- sulvanite Cu$_3$NbSe$_4$: DFT-r2SCAN theoretical density 5.48 g/cm3, energy relative to competing phases -112 meV atom⁻¹, cohesion energy 4.14 eV per atom
- Ba$_3$P$_6$O$_6$N$_8$ (space group P-3): DFT-HSE06 static k value 11.3
- Ba$_3$Mg$_{26}$P$_6$ (space group P4/mmm): DFT-r2SCAN atomic volume 23.2 Å³/atom
- TlBH$_4$ (space group Pnma): DFT-r2SCAN net spin moment 0.00 μB/atom